First-principles data

When Ba5NiAg (C2/c) is calculated with DFT-r2SCAN, the magnetic moment is 0.05 μB per atom.

When Cr2TiS4 (C2/m) is calculated with DFT-r2SCAN, the magnetic moment is 1.14 μB per atom.

We ran r2SCAN+U on FeAlO3 (R-3) and found that its magnetic moment is 0.00 μB per atom. Experimentally, FeAlO3 (orthorhombic, Pna21) has a saturation moment per atom of 0.08 μB (powder, approximate, spontaneous magnetization per Fe).

When Fe5NiAl6 (Cmmm) is calculated with DFT-r2SCAN, the magnetic moment is 0.24 μB per atom.

When FeMo2Se4 (P-1) is calculated with DFT-r2SCAN, the magnetic moment is 0.00 μB per atom.

We ran DFT-r2SCAN on V5Cr4Mn (P4/mmm) and found that its magnetic moment is 0.28 μB per atom.

We ran DFT-r2SCAN on Mg3MnTa2N6 (C2/m) and found that its magnetic moment is 0.00 μB per atom.

We ran DFT-r2SCAN on BaCaZn (I4mm) and found that its magnetic moment is 0.03 μB per atom.